{"compound": "Tl3AlF6", "space_group": "I4/m", "method": "PBE", "calculated density [g cm⁻³]": 6.84, "energy relative to competing phases [meV per atom]": -8, "cohesion energy [eV atom⁻¹]": 4.14}